DFT results

aqueous cleavage of the Zn-O bond of Zn(OH)(H2O)2-OGa(OH)2(H2O) (a cluster model of an oxide of In, Ga, Zn or Sn, such as IGZO or ITO) by F⁻, 3 additional explicit H₂O, etchant at 1 mol L⁻¹, path starting with binding of the new group at the metal center by r2SCAN-D4/SMD//B3LYP-D4 (remark: this method missed its lab check; the metal has fewer neighbors than in many solids, so may react far more easily than its film; the metal may hold too few waters; ωB97M-V's barriers on metals are below measured ones; forms with a further bridge, which can be much lower, were left out) -> Gibbs energy barrier at 25 °C (largest rise from the reactants or any minimum reached first) 28.1 kJ/mol, log10 of the Eyring rate per bond in s⁻¹ (25 °C, 1 mol/L of etchant) 7.9